First-principles data

When Ca(Ce) in ceria (ceric oxide) [Fm-3m] is calculated with HSE06, the r_min(Ca–O), charge state q = +2 is 2.22 Å, the distance of the Ca atom from the lattice site, charge +2 is 0.44 Å, the r_min(Ca–O), charge state q = +1 is 2.25 Å, the distance of the Ca atom from the lattice site, charge +1 is 0.37 Å, the r_min(Ca–O), charge state q = -2 is 2.46 Å and the distance of the Ca atom from the lattice site, charge -2 is 0.00 Å.